Computed values

zinc-blende boron monophosphide [F-43m, no. 216], +0.8% [001] uniaxial strain; GFN1-xTB (tight binding); electron effective mass: 0.52 electron masses; vs lab value: unstrained BP (zincblende, F-43m): electron mass = 0.67 m_e (300 K)